Calculated properties

| crystal | system | functional | remark | result |
|---|---|---|---|---|
| reaction Cu(CF3C(O)CC(CF3)O)(vtms)* → Cu(vtms)* + CF3C(O)CC(CF3)O* on Al/Cu-terminated θ-CuAl2(101) | vtms: vinyltrimethylsilane, SiC5H12 | harmonic transition-state theory on rev-vdW-DF2 | this method missed its lab check on barriers; the saddle has no imaginary mode on a rigid slab | log10(k_rev/s⁻¹) at 300 °C, per site at unit coverages 6.8 |
| the reaction HfCpCl2* → HfCpCl* + Cl* on Si-terminated HfSi(210) (axes b < c < a) | - | rev-vdW-DF2 | this method missed its lab check | activation energy from the adsorbed reactant 0.61 eV |
| glassy HfSiO4 | reaction Si-O + HCl → Si-Cl + H-O of one molecule with one Si-O bond, average of 2 typical bonds | r2SCAN on r2SCAN+rVV10 geometries | barely checked against measurements; a learned potential made the glass; probably about 0.2 eV too low, to judge by coupled cluster on molecules; the search is unsure in glasses with a metal; many such bonds gave no path; the molecule may have easier ways to react; at some sites the attacked bond doesn't fully break | transition-state energy relative to the gas-phase molecule and pristine glass 2.58 eV |
| the reaction NH3* + O* → NH2* + OH* on Si-terminated Mo5Si3(110) | - | RPBE//rev-vdW-DF2 | not checked against measurements | reaction energy at infinite separation of the adsorbed species -0.16 eV |